DFT results

When Sn14Ga2Dy (space group F-43m) is calculated with r2SCAN, the phonon-limited resistivity at 300 K along the best direction in r2SCAN is 87.36 μΩ cm, the ratio of the highest to the lowest resistivity by direction in r2SCAN is 1.00, the phonon-limited resistivity at 77 K by Ziman's formula in r2SCAN is 18.68 μΩ cm, the rise of the phonon-limited resistivity with temperature at 300 K in r2SCAN is 0.343 % per K, the Drude lifetime of the electrons at 300 K in r2SCAN is 10.1 fs and the plasma energy in r2SCAN is 2.36 eV.
We ran HSE06 on Ga3ZnCd2As3S3 (space group Pmm2) and found that its theoretical band gap is 1.28 eV.
When LuBiCl6 (space group R3) (gap: HSE06, wavelength: 193, period: 100, width: 30, height: 150) is calculated with Meep, on PBEsol with the gap of HSE06, the wire-grid extinction ratio at 193 nm is 43.2 dB and the wire-grid transmittance at 193 nm is 27 %.
We ran Boltzmann equation in the hybrid HSE06 on K2InHf2O2N3 (space group R-3m) (temperature: 300) and found that its mean lattice thermal conductivity at 300 K by the Boltzmann equation in HSE06 is 10.90 W/(m K), its lattice thermal conductivity in HSE06 at 300 K in the worst direction is 2.65 W/(m K), its ratio of the lattice thermal conductivity in HSE06 at 300 K in the best direction to that in the worst is 5.7, its mean width of the phonons, as a share of their frequency, in HSE06 at 300 K is 1.6 % and its share of the lattice thermal conductivity that is tunnelling between modes at 300 K by the Boltzmann equation in HSE06 is 2.59 %.
We ran r2SCAN on Pt3GeO8 (space group P2/m) (temperature: 300) and found that its lattice thermal conductivity in its best direction at 300 K by the Boltzmann equation in r2SCAN is 56.33 W/(m K), its mean lattice thermal conductivity with one isotope of each element at 300 K by the Boltzmann equation in r2SCAN is 44.02 W/(m K), its share of the heat-carrying phonons' scattering that is by four-phonon collisions at 300 K by the Boltzmann equation in r2SCAN is 3.0 %, its free path beyond which half of the heat is carried at 300 K by the Boltzmann equation in r2SCAN is 97.0 nm, its lattice thermal conductivity along a at 300 K by the Boltzmann equation in r2SCAN is 36.22 W/(m K) and its lattice thermal conductivity along b at 300 K by the Boltzmann equation in r2SCAN is 56.33 W/(m K).
When Al4GaCuW2 (space group Pmm2) is calculated with r2SCAN, with independent particles, the film's extinction coefficient k at 365 nm is 2.70 and the film's refractive index n at 365 nm is 3.98.
We ran r2SCAN on α-quartz silicon(IV) oxide (temperature: 600) and found that its lattice thermal conductivity along c at 600 K by the Boltzmann equation in r2SCAN is 3.95 W/(m K).
When SnAlPt6 (space group Fm-3m) is calculated with r2SCAN, the formation energy is -0.54 eV/atom.
When Pd2MnF6 (space group C2/m) is calculated with r2SCANh, the theoretical band gap is 2.16 eV.
We ran r2SCAN+U on MoFePb2O6 (space group C2/m) and found that its largest atomic moment is 4.01 μB, its magnetisation is 0.00 T and its lead of parallel spins over the best other order is -13 meV per magnetic atom.
When rock-salt thorium nitride is calculated with r2SCAN, the bulk modulus is 186 GPa. In experiments on it, the bulk modulus is 175 GPa (298 K).
When AlMg2CuTe4 (space group I-4) is calculated with HSE06, the theoretical least direct gap is 2.57 eV.